Simulation summary

r2SCAN+rVV10 predicts that an O atom (bonded to C and Ti; one of 4 alike) of intact adsorbed Ti(OEt)4 on α-cristobalite SiO2(101) with 4.9 single silanols per nm² (coverage 0.61 per nm²) has an O–C bond length of 1.41 angstrom, an O–Ti bond length of 1.79 angstrom and a height relative to the topmost heavy atom of the surface before adsorption of 2.8 angstrom.